DFT results

Crystal	Symmetry	Theory	Remark	Result
CoNi2Ge4	R-3m	PET-OMat-S (machine-learned potential)	-	Voigt–Reuss–Hill shear modulus 48.20 GPa; E_VRH 128.8 GPa; C11 176.8 GPa; C12 128.0 GPa; C13 80.93 GPa; C33 241.9 GPa
K₂SrSb₂O₇	No. 139	MACE-MPA-0 (machine-learned potential)	-	Voigt–Reuss–Hill shear modulus 47.76 GPa; E_VRH 114.2 GPa; C11 195.6 GPa; C12 35.62 GPa; C13 24.45 GPa; C33 70.50 GPa
intermetallic Sc₄MnPd₂Zn	No. 166	PET-OMat-S (machine-learned potential)	-	Voigt–Reuss–Hill shear modulus 33.88 GPa; E_VRH 90.03 GPa; C11 137.2 GPa; C12 69.44 GPa; C13 58.76 GPa; C33 140.2 GPa
CsKSe	P4/nmm	SevenNet-0 (machine-learned potential)	-	Voigt–Reuss–Hill shear modulus 5.64 GPa; E_VRH 14.87 GPa; C11 18.59 GPa; C12 8.25 GPa; C13 11.15 GPa; C33 30.29 GPa
scandium zirconium tantalum nitride (Sc₂ZrTaN₄)	No. 10	PET-OMat-S (machine-learned potential)	-	Voigt–Reuss–Hill shear modulus 151.8 GPa; E_VRH 374.1 GPa; Poisson's ratio (Hill) 0.232; longitudinal acoustic velocity (polycrystalline average) 7.553 km/s; aggregate shear-wave velocity V_S 4.462 km/s; θ_D from the mean sound velocity 654.3 K
intermetallic Fe₃Pt₂PdNi₆	No. 25	EAM (force field)	-	Voigt–Reuss–Hill shear modulus 55.94 GPa; E_VRH 151.8 GPa; Poisson's ratio (Hill) 0.357; longitudinal acoustic velocity (polycrystalline average) 4.593 km/s; aggregate shear-wave velocity V_S 2.165 km/s; θ_D from the mean sound velocity 318.8 K
intermetallic Fe₂PdNi₅	No. 55	EAM (force field)	-	Voigt–Reuss–Hill shear modulus 58.31 GPa; E_VRH 154.8 GPa; Poisson's ratio (Hill) 0.328; longitudinal acoustic velocity (polycrystalline average) 5.001 km/s; aggregate shear-wave velocity V_S 2.531 km/s; θ_D from the mean sound velocity 372.5 K
intermetallic InTaNi₂	No. 123	PET-OMat-S (machine-learned potential)	-	Voigt–Reuss–Hill shear modulus 51.26 GPa; E_VRH 137.3 GPa; C11 201.7 GPa; C12 136.8 GPa; C13 90.47 GPa; C33 238.3 GPa
titanium nickel silicide (TiNi₃Si₂)	No. 12	PET-OMat-S (machine-learned potential)	-	Voigt–Reuss–Hill shear modulus 66.21 GPa; E_VRH 176.1 GPa; Poisson's ratio (Hill) 0.330; longitudinal acoustic velocity (polycrystalline average) 6.494 km/s; aggregate shear-wave velocity V_S 3.273 km/s; θ_D from the mean sound velocity 470.3 K
CaAg6Sn2	P4/mmm	SevenNet-l3i5 (machine-learned potential)	doubtful: it relaxed to a cell whose proportions differ from the given one's by over 8%	Voigt–Reuss–Hill shear modulus 14.23 GPa; E_VRH 39.53 GPa; C11 72.82 GPa; C12 44.89 GPa; C13 56.70 GPa; C33 80.44 GPa
Be3HgS4	P-43m	PET-OMat-S (machine-learned potential)	-	Voigt–Reuss–Hill shear modulus 37.73 GPa; E_VRH 97.77 GPa; C11 118.9 GPa; C12 60.12 GPa; C44 44.62 GPa; Poisson's ratio (Hill) 0.295
intermetallic Ru₂Ir₂Co	No. 160	MACE-MPA-0 (machine-learned potential)	-	Voigt–Reuss–Hill shear modulus 179.4 GPa; E_VRH 451.3 GPa; C11 637.9 GPa; C12 217.7 GPa; C13 148.6 GPa; C33 516.6 GPa